Computed values

With SevenNet-0 (machine-learned potential), we obtain for an indium-for-tin substitution (next to 3 Ge and 1 Sn) in Sn$_{3}$Ge$_{5}$Si$_{4}$ (Cm) (site fraction 1/9) a substitution energy E$_{sub}$ of 0.20 eV.
Calculations on a gold-for-nickel substitution in NiRh$_{9}$Mn$_{2}$ (P4/mmm) (site fraction 1/4) with MACE-MPA-0 (machine-learned potential) yield a substitution energy E$_{sub}$ of 0.60 eV.